Relaxed structures from a DFT study of the reaction GeH3SiH3(g) → GeH3* + SiH3* (dissociative adsorption) at the two atoms of one dimer (bare Ge and bare Ge) on otherwise H-covered Ge(001)-2×1

They can include metastable forms and reference structures, such as a clean host or a free molecule. Learned potentials proposed many of the starting structures, and made any amorphous part.

A slab (Ge113H52Si), relaxed in r2SCAN+rVV10 with the first 64 atoms held:
166
Lattice="16.001 0 0 0 16.001 0 0 0 27.5" pbc="T T F"
H 2 0.829 6
H 6 0.829 6
H 10.001 0.829 6
H 14.001 0.829 6
H 2 3.171 6
H 6 3.171 6
H 10.001 3.171 6
H 14.001 3.171 6
H 2 4.829 6
H 6 4.829 6
H 10.001 4.829 6
H 14.001 4.829 6
H 2 7.171 6
H 6 7.171 6
H 10.001 7.171 6
H 14.001 7.171 6
H 2 8.83 6
H 6 8.83 6
H 10.001 8.83 6
H 14.001 8.83 6
H 2 11.172 6
H 6 11.172 6
H 10.001 11.172 6
H 14.001 11.172 6
H 2 12.83 6
H 6 12.83 6
H 10.001 12.83 6
H 14.001 12.83 6
H 2 15.172 6
H 6 15.172 6
H 10.001 15.172 6
H 14.001 15.172 6
Ge 2 2 7
Ge 6 2 7
Ge 10.001 2 7
Ge 14.001 2 7
Ge 2 6 7
Ge 6 6 7
Ge 10.001 6 7
Ge 14.001 6 7
Ge 2 10.001 7
Ge 6 10.001 7
Ge 10.001 10.001 7
Ge 14.001 10.001 7
Ge 2 14.001 7
Ge 6 14.001 7
Ge 10.001 14.001 7
Ge 14.001 14.001 7
Ge 0 2 8.414
Ge 4 2 8.414
Ge 8.001 2 8.414
Ge 12.001 2 8.414
Ge 0 6 8.414
Ge 4 6 8.414
Ge 8.001 6 8.414
Ge 12.001 6 8.414
Ge 0 10.001 8.414
Ge 4 10.001 8.414
Ge 8.001 10.001 8.414
Ge 12.001 10.001 8.414
Ge 0 14.001 8.414
Ge 4 14.001 8.414
Ge 8.001 14.001 8.414
Ge 12.001 14.001 8.414
Ge 4.033 0 9.824
Ge 7.971 0 9.823
Ge 12.033 0.001 9.821
Ge 15.97 0.001 9.82
Ge 4.03 4 9.821
Ge 7.972 4.001 9.823
Ge 12.036 3.999 9.82
Ge 15.966 4.001 9.824
Ge 4.029 8.001 9.822
Ge 7.973 8.001 9.821
Ge 12.039 8.001 9.822
Ge 15.966 8.001 9.822
Ge 4.029 12.001 9.823
Ge 7.97 11.999 9.826
Ge 12.028 11.999 9.825
Ge 15.963 12 9.823
Ge 2 0.003 11.147
Ge 10.003 -0.002 11.149
Ge 1.999 4.001 11.147
Ge 10.006 3.993 11.147
Ge 1.998 8.003 11.148
Ge 10.005 8 11.144
Ge 1.996 12.003 11.146
Ge 9.997 11.994 11.16
Ge 6.003 0 11.323
Ge 14.003 0.002 11.316
Ge 6 3.996 11.317
Ge 13.998 4.007 11.325
Ge 6.001 8.004 11.314
Ge 14.005 8 11.325
Ge 5.999 12.004 11.321
Ge 13.995 11.994 11.325
Ge 2 2.003 12.512
Ge 10.007 1.997 12.514
Ge 1.997 6.002 12.51
Ge 10.05 6 12.504
Ge 1.993 10.004 12.511
Ge 10.033 9.985 12.531
Ge 1.996 14.004 12.509
Ge 10.006 14.001 12.513
Ge 6.004 2.001 12.787
Ge 13.999 2.001 12.777
Ge 5.993 6.005 12.769
Ge 13.976 6.003 12.793
Ge 5.989 9.999 12.782
Ge 13.971 9.996 12.791
Ge 6.002 14 12.788
Ge 13.997 14.004 12.772
Ge 8.126 5.965 14.03
Ge 0.116 2.004 14.069
Ge 3.883 2.002 14.072
Ge 8.125 2.001 14.075
Ge 11.889 2.008 14.074
Ge 0.107 6 14.06
Ge 3.88 6.001 14.072
Ge 11.883 6.112 14.127
Ge 11.883 9.884 14.134
Ge 0.1 10.003 14.057
Ge 3.872 10.009 14.079
Ge 8.106 10.026 14.081
Ge 0.11 14.007 14.063
Ge 3.878 14.005 14.069
Ge 8.125 14.003 14.073
Ge 11.889 13.994 14.071
Ge 9.054 7.984 15.068
Ge 0.747 0.002 15.329
Ge 3.243 0.003 15.332
Ge 8.764 0.001 15.336
Ge 11.261 0 15.33
Ge 0.748 4.006 15.329
Ge 3.244 4.002 15.333
Ge 8.794 4 15.325
Ge 11.29 4.038 15.308
Ge 0.728 8.003 15.319
Ge 3.22 8.001 15.32
Ge 0.73 12.002 15.321
Ge 3.222 12.012 15.33
Ge 8.804 12.013 15.333
Ge 11.298 11.965 15.307
Ge 11.508 7.995 15.769
H 6.187 6.697 16.65
H 5.82 10.39 16.596
H 0.213 -0.001 16.772
H 3.779 0 16.775
H 8.227 -0.002 16.778
H 0.215 4.005 16.772
H 3.784 4.008 16.775
H 8.226 4.042 16.757
H 11.786 3.996 16.766
H 0.209 8.002 16.768
H 3.735 7.995 16.775
H 0.2 12.003 16.766
H 3.739 12.025 16.78
H 8.257 12.004 16.772
H 11.791 12.011 16.765
H 11.79 15.999 16.775
H 8.343 7.888 16.855
Ge 6.953 7.623 17.585
Si 6.012 9.766 17.926
H 4.719 9.638 18.638
H 6.965 10.558 18.738
H 7.376 6.868 18.841

A slab (Ge113H52Si), relaxed in r2SCAN+rVV10 with the first 64 atoms held:
166
Lattice="16.001 0 0 0 16.001 0 0 0 27.5" pbc="T T F"
H 2 0.829 6
H 6 0.829 6
H 10.001 0.829 6
H 14.001 0.829 6
H 2 3.171 6
H 6 3.171 6
H 10.001 3.171 6
H 14.001 3.171 6
H 2 4.829 6
H 6 4.829 6
H 10.001 4.829 6
H 14.001 4.829 6
H 2 7.171 6
H 6 7.171 6
H 10.001 7.171 6
H 14.001 7.171 6
H 2 8.83 6
H 6 8.83 6
H 10.001 8.83 6
H 14.001 8.83 6
H 2 11.172 6
H 6 11.172 6
H 10.001 11.172 6
H 14.001 11.172 6
H 2 12.83 6
H 6 12.83 6
H 10.001 12.83 6
H 14.001 12.83 6
H 2 15.172 6
H 6 15.172 6
H 10.001 15.172 6
H 14.001 15.172 6
Ge 2 2 7
Ge 6 2 7
Ge 10.001 2 7
Ge 14.001 2 7
Ge 2 6 7
Ge 6 6 7
Ge 10.001 6 7
Ge 14.001 6 7
Ge 2 10.001 7
Ge 6 10.001 7
Ge 10.001 10.001 7
Ge 14.001 10.001 7
Ge 2 14.001 7
Ge 6 14.001 7
Ge 10.001 14.001 7
Ge 14.001 14.001 7
Ge 0 2 8.414
Ge 4 2 8.414
Ge 8.001 2 8.414
Ge 12.001 2 8.414
Ge 0 6 8.414
Ge 4 6 8.414
Ge 8.001 6 8.414
Ge 12.001 6 8.414
Ge 0 10.001 8.414
Ge 4 10.001 8.414
Ge 8.001 10.001 8.414
Ge 12.001 10.001 8.414
Ge 0 14.001 8.414
Ge 4 14.001 8.414
Ge 8.001 14.001 8.414
Ge 12.001 14.001 8.414
Ge 4.032 0 9.823
Ge 7.971 0 9.822
Ge 12.035 -0.001 9.821
Ge 15.971 0 9.821
Ge 4.028 4 9.821
Ge 7.971 4.002 9.824
Ge 12.034 4.001 9.824
Ge 15.964 4.002 9.825
Ge 4.027 8 9.82
Ge 7.974 8 9.82
Ge 12.04 8 9.823
Ge 15.965 8 9.823
Ge 4.026 12.002 9.82
Ge 7.971 12 9.823
Ge 12.035 12 9.823
Ge 15.963 12 9.825
Ge 2 0.001 11.149
Ge 1.997 4.001 11.149
Ge 1.997 8.001 11.148
Ge 10.005 7.997 11.145
Ge 1.996 12.001 11.148
Ge 10.004 15.999 11.146
Ge 10.003 3.999 11.153
Ge 10.003 12.003 11.151
Ge 6.002 0 11.319
Ge 14.005 -0.001 11.319
Ge 5.998 3.996 11.315
Ge 13.997 4.011 11.331
Ge 6.001 7.999 11.309
Ge 14.005 8 11.331
Ge 5.996 12.009 11.312
Ge 13.998 11.991 11.33
Ge 2 2.001 12.512
Ge 10.008 1.996 12.508
Ge 1.997 6.001 12.513
Ge 10.043 6.005 12.521
Ge 1.995 10.001 12.511
Ge 10.046 9.994 12.512
Ge 1.999 14.001 12.512
Ge 10.007 14.003 12.514
Ge 6.001 2 12.782
Ge 14.002 2 12.777
Ge 5.988 6.002 12.77
Ge 13.974 6.007 12.805
Ge 5.982 10.001 12.76
Ge 13.975 9.995 12.802
Ge 6.002 14.002 12.784
Ge 14 14 12.78
Ge 8.106 10.048 14.029
Ge 0.117 2.001 14.071
Ge 3.883 2 14.071
Ge 8.124 1.996 14.063
Ge 11.889 2.004 14.068
Ge 0.111 6.003 14.068
Ge 3.88 6.001 14.074
Ge 8.111 5.97 14.051
Ge 11.877 6.117 14.144
Ge 11.878 9.887 14.137
Ge 0.11 10 14.067
Ge 3.878 10.003 14.071
Ge 0.117 14.001 14.071
Ge 3.883 14.002 14.07
Ge 8.123 14.003 14.072
Ge 11.888 13.992 14.075
Ge 9.024 8.017 15.05
Ge 0.752 0 15.331
Ge 3.248 0 15.332
Ge 8.762 0.002 15.332
Ge 11.258 0 15.329
Ge 0.75 4.004 15.33
Ge 3.247 3.999 15.333
Ge 8.792 3.986 15.322
Ge 11.29 4.029 15.307
Ge 0.749 8.002 15.33
Ge 3.244 8.003 15.331
Ge 0.75 11.998 15.329
Ge 3.246 12.003 15.331
Ge 8.788 12.007 15.326
Ge 11.284 11.964 15.311
Ge 11.472 8.008 15.776
H 8.025 8.257 16.68
H 0.219 0 16.775
H 3.785 0.001 16.774
H 8.222 0.006 16.774
H 11.786 0.005 16.775
H 0.221 4.001 16.775
H 3.786 4.004 16.775
H 8.223 3.987 16.756
H 11.786 3.971 16.765
H 0.222 8.001 16.776
H 3.784 8.006 16.774
H 0.219 12 16.774
H 3.784 12 16.773
H 8.219 11.969 16.756
H 11.774 12.005 16.771
H 6.435 6.413 17.064
Ge 7.409 7.319 17.806
H 10.114 5.635 17.921
H 6.641 8.322 18.662
Si 9.213 6.26 18.912
H 9.934 7.289 19.695
H 8.647 5.233 19.818

A slab (Ge113H52Si), relaxed in r2SCAN+rVV10 with the first 64 atoms held:
166
Lattice="16.001 0 0 0 16.001 0 0 0 27.5" pbc="T T F"
H 2 0.829 6
H 6 0.829 6
H 10.001 0.829 6
H 14.001 0.829 6
H 2 3.171 6
H 6 3.171 6
H 10.001 3.171 6
H 14.001 3.171 6
H 2 4.829 6
H 6 4.829 6
H 10.001 4.829 6
H 14.001 4.829 6
H 2 7.171 6
H 6 7.171 6
H 10.001 7.171 6
H 14.001 7.171 6
H 2 8.83 6
H 6 8.83 6
H 10.001 8.83 6
H 14.001 8.83 6
H 2 11.172 6
H 6 11.172 6
H 10.001 11.172 6
H 14.001 11.172 6
H 2 12.83 6
H 6 12.83 6
H 10.001 12.83 6
H 14.001 12.83 6
H 2 15.172 6
H 6 15.172 6
H 10.001 15.172 6
H 14.001 15.172 6
Ge 2 2 7
Ge 6 2 7
Ge 10.001 2 7
Ge 14.001 2 7
Ge 2 6 7
Ge 6 6 7
Ge 10.001 6 7
Ge 14.001 6 7
Ge 2 10.001 7
Ge 6 10.001 7
Ge 10.001 10.001 7
Ge 14.001 10.001 7
Ge 2 14.001 7
Ge 6 14.001 7
Ge 10.001 14.001 7
Ge 14.001 14.001 7
Ge 0 2 8.414
Ge 4 2 8.414
Ge 8.001 2 8.414
Ge 12.001 2 8.414
Ge 0 6 8.414
Ge 4 6 8.414
Ge 8.001 6 8.414
Ge 12.001 6 8.414
Ge 0 10.001 8.414
Ge 4 10.001 8.414
Ge 8.001 10.001 8.414
Ge 12.001 10.001 8.414
Ge 0 14.001 8.414
Ge 4 14.001 8.414
Ge 8.001 14.001 8.414
Ge 12.001 14.001 8.414
Ge 4.031 0 9.821
Ge 7.967 0 9.822
Ge 12.029 0 9.824
Ge 15.968 0 9.824
Ge 4.038 4.001 9.824
Ge 7.968 4.001 9.823
Ge 12.03 4.001 9.823
Ge 15.974 4 9.821
Ge 4.036 8 9.822
Ge 7.961 8.001 9.823
Ge 12.028 8 9.82
Ge 15.974 8.001 9.82
Ge 4.038 12 9.825
Ge 7.968 12 9.824
Ge 12.03 12 9.823
Ge 15.974 12.002 9.821
Ge 2 0 11.149
Ge 2.004 4 11.148
Ge 2.004 8 11.147
Ge 9.997 8 11.144
Ge 2.004 12 11.148
Ge 9.998 0 11.151
Ge 9.999 3.999 11.152
Ge 10 12.002 11.152
Ge 5.998 0 11.32
Ge 13.998 0 11.322
Ge 6.004 4.009 11.329
Ge 14.003 3.994 11.314
Ge 5.996 8.001 11.329
Ge 14 8 11.309
Ge 6.004 11.991 11.33
Ge 14.004 12.007 11.314
Ge 2.001 2 12.511
Ge 9.995 2 12.515
Ge 2.005 6.001 12.511
Ge 9.961 6.007 12.517
Ge 2.005 10 12.511
Ge 9.96 9.994 12.516
Ge 2.001 14 12.511
Ge 9.995 14.001 12.515
Ge 6.002 2.001 12.779
Ge 13.999 2.001 12.786
Ge 6.026 6.006 12.8
Ge 14.015 6.001 12.765
Ge 6.027 9.995 12.801
Ge 14.016 10 12.765
Ge 6.002 14 12.779
Ge 13.999 14 12.786
Ge 11.895 5.963 14.046
Ge 11.895 10.038 14.045
Ge 0.118 2 14.071
Ge 3.884 2.001 14.07
Ge 8.113 2.009 14.076
Ge 11.878 2 14.074
Ge 0.122 5.999 14.07
Ge 3.891 6.002 14.066
Ge 8.123 6.114 14.133
Ge 8.124 9.887 14.134
Ge 0.122 10.001 14.07
Ge 3.891 9.998 14.067
Ge 0.118 14.001 14.071
Ge 3.884 14 14.07
Ge 8.113 13.992 14.076
Ge 11.878 14.001 14.074
Ge 10.972 8.001 15.046
Ge 0.754 0 15.331
Ge 3.249 0 15.33
Ge 8.743 0 15.331
Ge 11.24 0 15.335
Ge 0.755 3.999 15.331
Ge 3.251 4.004 15.328
Ge 8.714 4.038 15.312
Ge 11.21 3.996 15.329
Ge 0.754 8 15.33
Ge 3.251 8 15.33
Ge 0.755 12.002 15.331
Ge 3.251 11.997 15.329
Ge 8.714 11.963 15.313
Ge 11.211 12.004 15.33
Ge 8.529 8 15.761
H 11.998 8.009 16.659
H 0.217 -0.001 16.774
H 3.782 0 16.773
H 8.215 0 16.777
H 11.777 0.001 16.777
H 0.217 4.003 16.773
H 3.782 4.002 16.773
H 8.222 3.997 16.772
H 11.773 4.028 16.763
H 0.21 8 16.771
H 3.78 8.001 16.775
H 0.216 11.997 16.773
H 3.782 12 16.773
H 8.223 12.004 16.773
H 11.776 11.973 16.763
Ge 12.271 7.977 18.218
H 13.086 6.702 18.399
H 13.159 9.196 18.436
H 9.426 6.812 19.043
H 9.473 9.257 19.014
Si 10.207 8.024 19.371
H 10.54 8.035 20.819
